DFT results

Formula	Case	Method	Remark	Enthalpy of sublimation at 298 K [kJ mol⁻¹]
sublimation Ga2(C7H10F6NO2)2(Me)4(s) → Ga2(C7H10F6NO2)2(Me)4(g) (C7H10F6NO2 has SMILES COCCNCC([O-])(C(F)(F)F)C(F)(F)F)	molecular crystal, space group P21/c, 2 formula units per primitive cell, hypothetical packing copied from the In analogue	r2SCAN-D4//rev-vdW-DF2	the same calculation in rev-vdW-DF2 missed its lab check on differences between like compounds; the molecule's bonds changed as the crystal relaxed, so its structure may be wrong; the molecule's bonding changes as it leaves the crystal	150.2